Calculated properties

HSE06 at r2SCAN's lattice predicts that Li on Zn's site next to N on O's site in wurtzite ZnO in P63mc (charge -1, C3v symmetry) has an average distance between the defect N atom and 3 neighboring Zn atoms of 1.925 angstrom and an average distance between the defect Li atom and 3 neighboring O atoms of 1.921 angstrom.